N(CH3)3_ads → CH3N(CH2)CH3_ads + H_ads on aluminum-terminated Ni2Al3(10-11) by harmonic transition-state theory on rev-vdW-DF2 (remark: this method missed its lab check on barriers) -> log10 of the forward rate constant in s⁻¹ (200 °C) 1.5, log10 of the forward rate constant in s⁻¹ (300 °C) 3.4, log10 of the forward rate constant in s⁻¹ (400 °C) 4.8, log10 of the backward rate constant in s⁻¹ (300 °C, per site at unit coverages) -2.5, log10 of the reaction probability per collision from the gas (300 °C) -4.5
CH2C(O)CHCO(ads) → CH2C(CH)O(ads) + CO(ads) on Pt(111) by harmonic transition-state theory on rev-vdW-DF2 (remark: this method missed its lab check on barriers) -> log10 of the forward rate constant in s⁻¹ (200 °C) 5.0, log10 of the forward rate constant in s⁻¹ (300 °C) 6.7, log10 of the forward rate constant in s⁻¹ (400 °C) 7.9, log10 of the backward rate constant in s⁻¹ (300 °C, per site at unit coverages) 1.1
the reaction Co(CH2CHCH2)(CO)3* → Co(CH2CHCH)(CO)3* + H* on Si-terminated CoSi2(111) precovered with 2.7 N(CH3)2 per nm², 1.49 nm² cell by harmonic transition-state theory on r2SCAN+rVV10//rev-vdW-DF2 (remark: the same calculation in rev-vdW-DF2 missed its lab check on clean surfaces' barriers; may be too fast, as any rise to the separated fragments isn't counted) -> log10 of the forward rate constant in s⁻¹ (200 °C) 11.1, log10 of the forward rate constant in s⁻¹ (300 °C) 11.2, log10 of the forward rate constant in s⁻¹ (400 °C) 11.3
elementary step HCOOH* → CHOH* + O* on EtCp-covered Rh(211) (1.7 EtCp nm⁻²), cell cross-section 1.78 nm^2 by harmonic transition-state theory on optB88-vdW//rev-vdW-DF2 (remark: the same calculation in rev-vdW-DF2 missed its lab check on clean surfaces' barriers) -> log10 of the forward rate constant in s⁻¹ (200 °C) 3.2, log10 of the forward rate constant in s⁻¹ (300 °C) 4.7, log10 of the forward rate constant in s⁻¹ (400 °C) 5.7, log10 of the backward rate constant in s⁻¹ (300 °C, per site at unit coverages) 2.1
reaction ZrCpCl3* + H* → ZrCpCl2* + HCl* on Si-terminated ZrSi2(021) (axes c < a < b) by harmonic transition-state theory on r2SCAN+rVV10//rev-vdW-DF2 (remark: the same calculation in rev-vdW-DF2 missed its lab check on barriers; the barrier may be too low, as DFT didn't follow the whole path) -> log10 of the forward rate constant in s⁻¹ (200 °C, per site at unit coverages) -8.2, log10 of the forward rate constant in s⁻¹ (300 °C, per site at unit coverages) -4.5, log10 of the forward rate constant in s⁻¹ (400 °C, per site at unit coverages) -1.8, log10 of the backward rate constant in s⁻¹ (300 °C, per site at unit coverages) 4.4
the reaction Ir(CH2CHCHCH2)(Cp)* → Ir(CH2CHCCH2)(Cp)* + H* on Ir(211) precovered with 5.5 H per nm², 1.82 nm² cell by harmonic transition-state theory on RPBE//rev-vdW-DF2 (remark: may be too fast, as any rise to the separated fragments isn't counted) -> log10 of the forward rate constant in s⁻¹ (200 °C) 6.2, log10 of the forward rate constant in s⁻¹ (300 °C) 7.4, log10 of the forward rate constant in s⁻¹ (400 °C) 8.3, log10 of the reaction probability per collision from the gas (300 °C, if the layer doesn't block it) -1.0
the reaction Al(acac)(CH3)* → Al(CH3)* + acac* on Al-terminated NiAl(100), acac: acetylacetonate by harmonic transition-state theory on r2SCAN+rVV10//rev-vdW-DF2 (remark: the same calculation in rev-vdW-DF2 missed its lab check on barriers) -> log10 of the forward rate constant in s⁻¹ (200 °C) 1.4, log10 of the forward rate constant in s⁻¹ (300 °C) 3.6, log10 of the forward rate constant in s⁻¹ (400 °C) 5.2, log10 of the backward rate constant in s⁻¹ (300 °C, per site at unit coverages) 5.1
reaction Ru(chd)(CO)2* → Ru(CO)2* + chd* on Al/Ru-terminated RuAl(110), chd: 1,3-cyclohexadiene by harmonic transition-state theory on optB88-vdW//rev-vdW-DF2 (remark: the same calculation in rev-vdW-DF2 missed its lab check on barriers; DFT didn't follow the whole path) -> log10 of the forward rate constant in s⁻¹ (200 °C) 1.8, log10 of the forward rate constant in s⁻¹ (300 °C) 3.8, log10 of the forward rate constant in s⁻¹ (400 °C) 5.3, log10 of the backward rate constant in s⁻¹ (300 °C, per site at unit coverages) 5.9
step MoF5* + H* → MoF4* + HF* on Mo5Si3(110) with Si termination by harmonic transition-state theory on r2SCAN+rVV10//rev-vdW-DF2 (remark: the same calculation in rev-vdW-DF2 missed its lab check on barriers; a much lower path may exist) -> log10 of the forward rate constant in s⁻¹ (200 °C, per site at unit coverages) -13.5, log10 of the forward rate constant in s⁻¹ (300 °C, per site at unit coverages) -8.8, log10 of the forward rate constant in s⁻¹ (400 °C, per site at unit coverages) -5.5, log10 of the backward rate constant in s⁻¹ (300 °C, per site at unit coverages) 2.9
elementary step BH2OC(CH3)(CHC(CH3)(O))(ads) → acac(ads) + BH2(ads) on the Mo(321) surface, acac: acetylacetonate by harmonic transition-state theory on optB88-vdW//rev-vdW-DF2 (remark: the same calculation in rev-vdW-DF2 missed its lab check on barriers; a lower, chelated state may have been missed) -> log10 of the forward rate constant in s⁻¹ (200 °C) 8.4, log10 of the forward rate constant in s⁻¹ (300 °C) 9.2, log10 of the forward rate constant in s⁻¹ (400 °C) 9.8
reaction SiHCl3* → SiHCl2* + Cl* on Si-terminated IrSi(011) (axes b < a < c) precovered with 7.6 Cl per nm², cell cross-section 1.57 nm^2 by harmonic transition-state theory on RPBE//rev-vdW-DF2 (remark: the layer rearranges into a higher form than its reference, and a lower one may exist; may be too fast, as any rise to the separated fragments isn't counted; the reactant is unbound in this method, so this means little) -> log10 of the forward rate constant in s⁻¹ (200 °C) -23.1, log10 of the forward rate constant in s⁻¹ (300 °C) -17.1, log10 of the forward rate constant in s⁻¹ (400 °C) -12.8
dissociation of adsorbed Al(N(CH3)2)Br into adsorbed AlBr and adsorbed N(CH3)2 on Al-terminated D023-ZrAl3(110) by harmonic transition-state theory on RPBE//rev-vdW-DF2 -> log10 of the forward rate constant in s⁻¹ (200 °C) 5.4, log10 of the forward rate constant in s⁻¹ (300 °C) 6.8, log10 of the forward rate constant in s⁻¹ (400 °C) 7.8, log10 of the backward rate constant in s⁻¹ (300 °C, per site at unit coverages) 7.0
Al(N(CH3)2)Cp* → Al(N(CH3)2)* + Cp* on Al/Ir-terminated IrAl(110) (* = adsorbed) by harmonic transition-state theory on r2SCAN+rVV10//rev-vdW-DF2 (remark: the same calculation in rev-vdW-DF2 missed its lab check on barriers; an adsorbate's ring lies on the surface, and has nearly left its metal) -> log10 of the forward rate constant in s⁻¹ (200 °C) 8.2, log10 of the forward rate constant in s⁻¹ (300 °C) 9.2, log10 of the forward rate constant in s⁻¹ (400 °C) 9.9
reaction CH3NC(CH3)NC* + O* → CH2NC(CH3)NC* + OH* on the Co(0001) surface by harmonic transition-state theory on rev-vdW-DF2 (remark: this method missed its lab check on barriers) -> log10 of the forward rate constant in s⁻¹ (200 °C, per site at unit coverages) -0.4, log10 of the forward rate constant in s⁻¹ (300 °C, per site at unit coverages) 1.7, log10 of the forward rate constant in s⁻¹ (400 °C, per site at unit coverages) 3.3, log10 of the backward rate constant in s⁻¹ (300 °C, per site at unit coverages) 4.7
surface reaction Co(CO)3(NO)(ads) → Co(CO)2(NO)(ads) + CO(ads) on Al/Co-terminated CoAl(110) with preadsorbed Co at a coverage of 17.6 nm⁻², cell cross-section 0.91 nm^2 by harmonic transition-state theory on r2SCAN+rVV10//rev-vdW-DF2 (remark: the same calculation in rev-vdW-DF2 missed its lab check on clean surfaces' barriers; the energy of spin polarization is rev-vdW-DF2's; it may split as it lands; only an estimate, as no saddle converged; the slab's lower magnetic state isn't used; may be too fast, as any rise to the separated fragments isn't counted; further bonds break past the saddle) -> log10 of the forward rate constant in s⁻¹ (200 °C) 11.4, log10 of the forward rate constant in s⁻¹ (300 °C) 11.6, log10 of the forward rate constant in s⁻¹ (400 °C) 11.8
the reaction SiH3CH3* → SiH2CH3* + H* on Ni/Si-terminated NiSi(111) precovered with 8.6 CO per nm², 1.16 nm² cell by harmonic transition-state theory on rev-vdW-DF2 (remark: this method missed its lab check on clean surfaces' barriers; the surface itself rearranges) -> log10 of the forward rate constant in s⁻¹ (200 °C) 1.5, log10 of the forward rate constant in s⁻¹ (300 °C) 3.2, log10 of the forward rate constant in s⁻¹ (400 °C) 4.3, log10 of the reaction probability per collision from the gas (300 °C, if the layer doesn't block it) -9.4
Hf(NH3)Br3* dissociation to Hf(NH2)Br3* + H* on the HfN(100) surface exposing both Hf and N by harmonic transition-state theory on RPBE//rev-vdW-DF2 (remark: the barrier may be too low, as DFT didn't follow the whole path) -> log10 of the forward rate constant in s⁻¹ (200 °C) 10.3, log10 of the forward rate constant in s⁻¹ (300 °C) 10.6, log10 of the forward rate constant in s⁻¹ (400 °C) 10.8, log10 of the backward rate constant in s⁻¹ (300 °C, per site at unit coverages) -3.3
reaction Ru(CH3CH)Cp(CO)2* → RuCp(CO)2* + CH3CH* on Ru(10-11) by harmonic transition-state theory on optB88-vdW//rev-vdW-DF2 (remark: the same calculation in rev-vdW-DF2 missed its lab check on barriers; an adsorbate's ring lies on the surface, and has nearly left its metal; a lower path, on which other bonds change too, may exist) -> log10 of the forward rate constant in s⁻¹ (200 °C) 11.2, log10 of the forward rate constant in s⁻¹ (300 °C) 11.6, log10 of the forward rate constant in s⁻¹ (400 °C) 11.8
reaction Mo(NH3)Cp2* → Mo(NH3)(Cp)* + (Cp)* on Mo/N-terminated β-Mo2N(001) by harmonic transition-state theory on r2SCAN+rVV10//rev-vdW-DF2 (remark: the same calculation in rev-vdW-DF2 missed its lab check on barriers; an adsorbate's ring lies on the surface, and has nearly left its metal; the barrier may be far too high, as the path may not begin at the reactant's lowest pose; no saddle was found on the path) -> log10 of the forward rate constant in s⁻¹ (200 °C) 6.8, log10 of the forward rate constant in s⁻¹ (300 °C) 8.2, log10 of the forward rate constant in s⁻¹ (400 °C) 9.2
surface reaction Rh(CH2CHCH2)(CO)2* → Rh(CH2CCH2)(CO)2* + H* over MnP-structured RhSi(011), Si-terminated, axes b < a < c, with a preadsorbed Rh density of 20.2 per nm², cell cross-section 1.58 nm^2 by harmonic transition-state theory on optB88-vdW//rev-vdW-DF2 (remark: the same calculation in rev-vdW-DF2 missed its lab check on clean surfaces' barriers; an adsorbed state may be short-lived; it may split as it lands; the surface itself rearranges; may be too fast, as any rise to the separated fragments isn't counted) -> log10 of the forward rate constant in s⁻¹ (200 °C) 5.6, log10 of the forward rate constant in s⁻¹ (300 °C) 7.0, log10 of the forward rate constant in s⁻¹ (400 °C) 8.1
MoCl5* + SiCl3* → MoCl4* + SiCl4* on Si-terminated h-MoSi2(10-11) by harmonic transition-state theory on r2SCAN+rVV10//rev-vdW-DF2 (remark: the same calculation in rev-vdW-DF2 missed its lab check on barriers; the surface itself rearranges; further bonds break past the saddle) -> log10 of the forward rate constant in s⁻¹ (200 °C, per site at unit coverages) 1.5, log10 of the forward rate constant in s⁻¹ (300 °C, per site at unit coverages) 3.5, log10 of the forward rate constant in s⁻¹ (400 °C, per site at unit coverages) 4.9, log10 of the backward rate constant in s⁻¹ (300 °C, per site at unit coverages) 5.2
Ni(tmeda)(C2H5)Cl* + H* → Ni(tmeda)Cl* + C2H6* over Ni(111), tmeda: tetramethylethylenediamine by harmonic transition-state theory on r2SCAN+rVV10//rev-vdW-DF2 (remark: the same calculation in rev-vdW-DF2 missed its lab check on barriers; the barrier may be far too high, as the path may not begin at the reactant's lowest pose; only an estimate, as no saddle converged; further bonds break past the saddle) -> log10 of the forward rate constant in s⁻¹ (200 °C, per site at unit coverages) 7.4, log10 of the forward rate constant in s⁻¹ (300 °C, per site at unit coverages) 8.5, log10 of the forward rate constant in s⁻¹ (400 °C, per site at unit coverages) 9.2, log10 of the backward rate constant in s⁻¹ (300 °C, per site at unit coverages) 0.5
the reaction Al(dmap)* → Al* + dmap* on Al/Cu-terminated θ-CuAl2(101), dmap: 1-dimethylamino-2-propoxide by harmonic transition-state theory on rev-vdW-DF2 (remark: this method missed its lab check on barriers; the saddle has no imaginary mode on a rigid slab) -> log10 of the forward rate constant in s⁻¹ (200 °C) 2.2, log10 of the forward rate constant in s⁻¹ (300 °C) 4.1, log10 of the forward rate constant in s⁻¹ (400 °C) 5.5, log10 of the backward rate constant in s⁻¹ (300 °C, per site at unit coverages) 7.3
the reaction SiH3CH3* → CH3* + SiH3* on Co/Si-terminated CoSi(100) precovered with 4.3 PF3 per nm², 1.17 nm² cell by harmonic transition-state theory on r2SCAN+rVV10//rev-vdW-DF2 (remark: the same calculation in rev-vdW-DF2 missed its lab check on clean surfaces' barriers; the slab's lower magnetic state isn't used) -> log10 of the forward rate constant in s⁻¹ (200 °C) -1.6, log10 of the forward rate constant in s⁻¹ (300 °C) 0.8, log10 of the forward rate constant in s⁻¹ (400 °C) 2.5, log10 of the backward rate constant in s⁻¹ (300 °C, per site at unit coverages) 0.5, log10 of the reaction probability per collision from the gas (300 °C, if the layer doesn't block it) -4.8